Calculated properties

| Compound | System | Theory | Remark | Barrier for the whole wall to move one step, with oxygen staying in its cation tetrahedron [mJ/m²] |
|---|---|---|---|---|
| 180° (100) wall between ferroelectric domains of Pca21 orthorhombic ZrO$_{2}$ | tetragonal-like pattern retained with a half-cell shift of the polar layers, biaxial strain of +1% normal to the polar axis | LDA on r2SCAN+rVV10 geometries | not checked against measurements | 20.7 |